Calculated properties

r²SCAN run on intermetallic LaTa2Fe9 (space group #166) finished: shear modulus = 81.6 GPa, Young's modulus = 207 GPa, Poisson ratio = 0.27, density = 9.72 g/cm³, hydrostatic bulk modulus = 148 GPa, universal anisotropy index = 0.08
r²SCAN run on Y6GeP2Se3 (space group #12) finished: interband ε2 (0.5 eV) = 3.7, interband ε2 (0.75 eV) = 1.2, interband ε2 (1 eV) = 1.5, interband ε2 (1.25 eV) = 2.5, interband ε2 (1.5 eV) = 3.3, interband ε2 (2 eV) = 6.0
r²SCAN+rVV10 run on Ba3GeAs (space group P21/m) finished: field gradient Vzz (Ge) = -15.5 ×10²¹ V/m², field gradient's asymmetry (Ge) = 0.75, quadrupole coupling size (Ge) = 73.3 MHz, highest NQR line (Ge) = 11.6 MHz, field gradient Vzz (As) = 0.81 ×10²¹ V/m², field gradient's asymmetry (As) = 0.87
r²SCAN run on CuZnO(AsO4) (space group #58) finished: elastic constant (C11) = 105 GPa, elastic constant (C12) = 46.0 GPa, elastic constant (C13) = 53.3 GPa, elastic constant (C22) = 101 GPa, elastic constant (C23) = 52.6 GPa, elastic constant (C33) = 185 GPa
r²SCAN run on Hf3NiIr2Ga2Al (space group Amm2) finished: bulk modulus = 180 GPa
r²SCAN+rVV10 run on Ca2EuSbBr3 (space group #123), 121Sb Mössbauer resonance finished: isomer shift against InSb (Sb) = 1.72 mm/s, quadrupole coupling (Sb) = 1.64 mm/s, field gradient Vzz (Sb) = -3.75 ×10²¹ V/m², field gradient's asymmetry (Sb) = 0.00
r²SCAN run on ScRh4Ge6 (scandium rhodium germanide) (space group #121) finished: bulk modulus = 150 GPa
HSE06 run on Mg2TaWO6 (magnesium tantalum tungsten oxide) (space group #146) finished: calculated band gap = 2.38 eV
r²SCAN run on CaMnSe2 (calcium manganese selenide) (space group #166) finished: hole mass (in the ab plane) = 0.76 m_e, hole mass (along c) = 1.4 m_e
r²SCAN+rVV10 shifted to the HSE06 gap run on NaMgTeI (space group P3m1) finished: refractive index at long wavelengths = 2.09, electronic permittivity = 4.39, refractive index at 589 nm = 2.20, birefringence at long wavelengths = 0.037, birefringence at 589 nm = 0.058, Abbe number = 14
r²SCAN run on Sm2Ti2O5S2 (space group #139) finished: mean Bader basin volume (Sm) = 15.1 Å³, mean Bader basin volume (Ti) = 7.4 Å³, mean Bader basin volume (O) = 14.6 Å³, mean Bader basin volume (S) = 23.7 Å³
r²SCAN+rVV10 run on intermetallic NbBi2 (space group #140) finished: wavelength (dip in reflectance) = 510 nm, reflectance (dip in reflectance) = 51 %
r²SCAN+rVV10 shifted to the HSE06 gap run on Cu2TcBr6 (copper technetium bromide) (space group #148) finished: refractive index at 589 nm (across c) = 2.90, refractive index at 589 nm (along c) = 2.67
r²SCAN+U run on CsCeIn2Cl6 (space group R3) finished: site moments (Ce) = 0.99 μB
r²SCAN run on intermetallic Co2Ni2Ir5 (space group #12) (remark: metallic, and in good metals electrons carry most of the heat) finished: bulk over shear modulus = 2.03, longitudinal sound speed = 5.24 km/s, transverse sound speed = 2.86 km/s, mean sound speed = 3.18 km/s, Debye temperature = 404 K, minimum lattice thermal conductivity = 1.1 W/(m K)
r²SCAN run on BaTeS2O8 (space group #12) finished: mean Bader basin volume (Ba) = 26.1 Å³, mean Bader basin volume (Te) = 24.7 Å³, mean Bader basin volume (S) = 3.5 Å³, mean Bader basin volume (O) = 14.9 Å³